Computed values

compound  case  functional  remark  result
lithium- and tantalum-codoped wurtzite AlN, with 8.33% and 8.33% of cation sites occupied, respectively  stress-free, one quasi-random Al40Li4Ta4N48 cell, single domain  DFT-LDA  not checked against measurements  elastic stiffness constant C11 331 GPa; elastic stiffness constant C12 141 GPa; elastic stiffness constant C13 116 GPa; elastic stiffness constant C33 220 GPa; elastic stiffness constant C44 101 GPa
polar orthorhombic (Pca21) HfO2 with Y on 18.8% of the cation sites and compensating vacancies on 4.69% of the O sites  stress-free, one quasi-random Hf26Y6O61 cell, single domain, axis 1 the long one and 3 along the polarization as counted from fluorite  r2SCAN+rVV10  not checked against measurements; the polar phase is strongly distorted  elastic stiffness constant C11 354 GPa; elastic stiffness constant C22 408 GPa; elastic stiffness constant C33 406 GPa; elastic stiffness constant C23 137 GPa; elastic stiffness constant C13 118 GPa; elastic stiffness constant C12 129 GPa
w-Zn0.67Mg0.33O with 2.08% Se on the anion sublattice  stress-free, one quasi-random Zn32Mg16O47Se cell, single domain  r2SCAN meta-GGA  not checked against measurements  elastic stiffness constant C11 202 GPa; elastic stiffness constant C12 116 GPa; elastic stiffness constant C13 102 GPa; elastic stiffness constant C33 191 GPa; elastic stiffness constant C44 43 GPa
polar orthorhombic (Pca21) Hf0.5Zr0.5O2 with Be on 3.12% of the cation sites and compensating vacancies on 1.56% of the O sites  (111) film at 0% biaxial strain, one quasi-random Zr16Hf15BeO63 cell, single domain, axis 1 the long one and 3 along the polarization as counted from fluorite  DFT (PBEsol)  not checked against measurements  elastic stiffness constant C11 350 GPa; elastic stiffness constant C22 369 GPa; elastic stiffness constant C33 358 GPa; elastic stiffness constant C23 120 GPa; elastic stiffness constant C13 106 GPa; elastic stiffness constant C12 136 GPa
polar orthorhombic (Pca21) ZrO2 with La on 6.25% of the cation sites and compensating vacancies on 1.56% of the O sites  (111) film at -3% biaxial strain, one quasi-random Zr30La2O63 cell, single domain, axis 1 the long one and 3 along the polarization as counted from fluorite  r2SCAN meta-GGA  not checked against measurements  elastic stiffness constant C11 356 GPa; elastic stiffness constant C22 373 GPa; elastic stiffness constant C33 390 GPa; elastic stiffness constant C23 134 GPa; elastic stiffness constant C13 132 GPa; elastic stiffness constant C12 154 GPa
polar orthorhombic (Pca21) HfO2 with N on 3.12% of the anion sites and compensating vacancies on 1.56% of the O sites  (111) film at -2% biaxial strain, Hf32O61N2 cell, single domain, axis 1 the long one and 3 along the polarization as counted from fluorite  r2SCAN meta-GGA  not checked against measurements  elastic stiffness constant C11 435 GPa; elastic stiffness constant C22 427 GPa; elastic stiffness constant C33 430 GPa; elastic stiffness constant C23 149 GPa; elastic stiffness constant C13 138 GPa; elastic stiffness constant C12 178 GPa
polar orthorhombic (Pca21) HfO2 with Tb on 12.5% of the cation sites and compensating vacancies on 3.12% of the O sites  stress-free, one quasi-random Hf28Tb4O62 cell, single domain, axis 1 the long one and 3 along the polarization as counted from fluorite  DFT (PBEsol)  not checked against measurements  elastic stiffness constant C11 324 GPa; elastic stiffness constant C22 367 GPa; elastic stiffness constant C33 370 GPa; elastic stiffness constant C23 130 GPa; elastic stiffness constant C13 113 GPa; elastic stiffness constant C12 143 GPa
polar orthorhombic (Pca21) Hf0.5Zr0.5O2 with Se on 3.12% of the anion sites  stress-free, one quasi-random Hf16Zr16O62Se2 cell, single domain, axis 1 the long one and 3 along the polarization as counted from fluorite  DFT (PBEsol)  not checked against measurements  elastic stiffness constant C11 352 GPa; elastic stiffness constant C22 331 GPa; elastic stiffness constant C33 328 GPa; elastic stiffness constant C23 122 GPa; elastic stiffness constant C13 111 GPa; elastic stiffness constant C12 165 GPa
polar orthorhombic (Pca21) ZrO2 with La on 12.5% of the cation sites, Ge on 6.25% of the cation sites and compensating vacancies on 3.12% of the O sites  stress-free, one quasi-random Zr26La4Ge2O62 cell, single domain, axis 1 the long one and 3 along the polarization as counted from fluorite  DFT (PBEsol)  not checked against measurements; the polar phase is strongly distorted; a more distorted form of the stress-free polar phase is lower  elastic stiffness constant C11 210 GPa; elastic stiffness constant C22 313 GPa; elastic stiffness constant C33 311 GPa; elastic stiffness constant C23 111 GPa; elastic stiffness constant C13 71 GPa; elastic stiffness constant C12 95 GPa
wz-ZnO with Ti and compensating vacancies on 2.08% and 2.08% of the cation lattice sites, respectively  stress-free, one quasi-random Zn46TiO48 cell, single domain  r2SCAN meta-GGA  not checked against measurements  elastic stiffness constant C11 194 GPa; elastic stiffness constant C12 117 GPa; elastic stiffness constant C13 104 GPa; elastic stiffness constant C33 204 GPa; elastic stiffness constant C44 36 GPa
wurtzite AlN with Ca on 8.33% of the cation sites and Sn on 8.33% of the cation sites  stress-free, one quasi-random Al40Ca4Sn4N48 cell, single domain  r2SCAN meta-GGA  not checked against measurements  elastic stiffness constant C11 337 GPa; elastic stiffness constant C12 128 GPa; elastic stiffness constant C13 108 GPa; elastic stiffness constant C33 315 GPa; elastic stiffness constant C44 100 GPa
polar orthorhombic (Pca21) HfO2 with Sr on 6.25% of the cation sites and compensating vacancies on 3.12% of the O sites  (111) film at +2% biaxial strain, one quasi-random Hf30Sr2O62 cell, single domain, axis 1 the long one and 3 along the polarization as counted from fluorite  DFT (PBEsol)  not checked against measurements; the polar phase is strongly distorted  elastic stiffness constant C11 280 GPa; elastic stiffness constant C22 347 GPa; elastic stiffness constant C33 357 GPa; elastic stiffness constant C23 105 GPa; elastic stiffness constant C13 82 GPa; elastic stiffness constant C12 97 GPa
polar orthorhombic (Pca21) Hf0.5Zr0.5O2 with Al on 6.25% of the cation sites and compensating vacancies on 1.56% of the O sites  (001) film at -3% biaxial strain, one quasi-random Hf15Zr15Al2O63 cell, single domain, axis 1 the long one and 3 along the polarization as counted from fluorite  r2SCAN+rVV10  not checked against measurements  elastic stiffness constant C11 446 GPa; elastic stiffness constant C22 414 GPa; elastic stiffness constant C33 447 GPa; elastic stiffness constant C23 166 GPa; elastic stiffness constant C13 137 GPa; elastic stiffness constant C12 212 GPa
cation-codoped polar orthorhombic ZrO2 containing Al (9.38% of cation sites) and V (9.38% of cation sites)  stress-free, one quasi-random Zr26Al3V3O64 cell, single domain, axis 1 the long one and 3 along the polarization as counted from fluorite  r2SCAN+rVV10  not checked against measurements; the polar phase is strongly distorted  elastic stiffness constant C11 227 GPa; elastic stiffness constant C22 334 GPa; elastic stiffness constant C33 358 GPa; elastic stiffness constant C23 137 GPa; elastic stiffness constant C13 80 GPa; elastic stiffness constant C12 95 GPa
magnesium- and hafnium-codoped wurtzite GaN, with 8.33% and 8.33% of cation sites occupied, respectively  (0001) film at -2% biaxial strain, one quasi-random Ga40Mg4Hf4N48 cell, single domain  DFT (PBEsol)  not checked against measurements  elastic stiffness constant C11 331 GPa; elastic stiffness constant C12 153 GPa; elastic stiffness constant C13 111 GPa; elastic stiffness constant C33 344 GPa; elastic stiffness constant C44 74 GPa
wurtzite ZnO doped with 50% Mg on the cation sites  (0001) film at +1% biaxial strain, one quasi-random Zn24Mg24O48 cell, single domain  r2SCAN+rVV10  not checked against measurements  elastic stiffness constant C11 203 GPa; elastic stiffness constant C12 115 GPa; elastic stiffness constant C13 106 GPa; elastic stiffness constant C33 155 GPa; elastic stiffness constant C44 50 GPa
gadolinium- and scandium-doped Pca2_1 HfO2 with the two dopants on 6.25% and 6.25% of the cation sites respectively and 3.12% of the O sites vacant for charge compensation  stress-free, one quasi-random Hf28Gd2Sc2O62 cell, single domain, axis 1 the long one and 3 along the polarization as counted from fluorite  r2SCAN meta-GGA  not checked against measurements  elastic stiffness constant C11 358 GPa; elastic stiffness constant C22 380 GPa; elastic stiffness constant C33 389 GPa; elastic stiffness constant C23 129 GPa; elastic stiffness constant C13 113 GPa; elastic stiffness constant C12 140 GPa
polar orthorhombic (Pca21) HfO2 with Y on 12.5% of the cation sites and compensating vacancies on 3.12% of the O sites  (111) film at 0% biaxial strain, one quasi-random Hf28Y4O62 cell, single domain, axis 1 the long one and 3 along the polarization as counted from fluorite  DFT (PBEsol)  not checked against measurements  elastic stiffness constant C11 327 GPa; elastic stiffness constant C22 372 GPa; elastic stiffness constant C33 375 GPa; elastic stiffness constant C23 129 GPa; elastic stiffness constant C13 111 GPa; elastic stiffness constant C12 141 GPa
wurtzite AlN with Zn on 4.17% of the cation sites and Sn on 4.17% of the cation sites  stress-free, one quasi-random Al44Zn2Sn2N48 cell, single domain  r2SCAN meta-GGA  not checked against measurements  elastic stiffness constant C11 389 GPa; elastic stiffness constant C12 135 GPa; elastic stiffness constant C13 104 GPa; elastic stiffness constant C33 373 GPa; elastic stiffness constant C44 115 GPa
wurtzite GaN with Zn on 4.17% of the cation sites and Sn on 4.17% of the cation sites  stress-free, one quasi-random Ga44Zn2Sn2N48 cell, single domain  DFT (PBEsol)  not checked against measurements  elastic stiffness constant C11 333 GPa; elastic stiffness constant C12 126 GPa; elastic stiffness constant C13 93 GPa; elastic stiffness constant C33 368 GPa; elastic stiffness constant C44 87 GPa
polar orthorhombic (Pca21) HfO2 with In on 6.25% of the cation sites and Ta on 6.25% of the cation sites  stress-free, one quasi-random Hf28In2Ta2O64 cell, single domain, axis 1 the long one and 3 along the polarization as counted from fluorite  r2SCAN meta-GGA  not checked against measurements  elastic stiffness constant C11 360 GPa; elastic stiffness constant C22 408 GPa; elastic stiffness constant C33 400 GPa; elastic stiffness constant C23 132 GPa; elastic stiffness constant C13 102 GPa; elastic stiffness constant C12 140 GPa
wurtzite GaN with Sc on 33.3% of the cation sites  (0001) film at 0% biaxial strain, one quasi-random Ga32Sc16N48 cell, single domain  r2SCAN+rVV10  not checked against measurements  elastic stiffness constant C11 287 GPa; elastic stiffness constant C12 143 GPa; elastic stiffness constant C13 125 GPa; elastic stiffness constant C33 234 GPa; elastic stiffness constant C44 78 GPa
wurtzite GaN doped with 16.7% B on the cation sites  (0001) film at -2% biaxial strain, one quasi-random Ga40B8N48 cell, single domain  DFT (PBEsol)  not checked against measurements  elastic stiffness constant C11 428 GPa; elastic stiffness constant C12 169 GPa; elastic stiffness constant C13 106 GPa; elastic stiffness constant C33 420 GPa; elastic stiffness constant C44 101 GPa
cation-codoped polar orthorhombic Hf0.5Zr0.5O2 containing Al (3.12% of cation sites) and Ta (3.12% of cation sites)  stress-free, one quasi-random Hf15Zr15AlTaO64 cell, single domain, axis 1 the long one and 3 along the polarization as counted from fluorite  DFT-LDA  not checked against measurements  elastic stiffness constant C11 398 GPa; elastic stiffness constant C22 401 GPa; elastic stiffness constant C33 388 GPa; elastic stiffness constant C23 135 GPa; elastic stiffness constant C13 124 GPa; elastic stiffness constant C12 159 GPa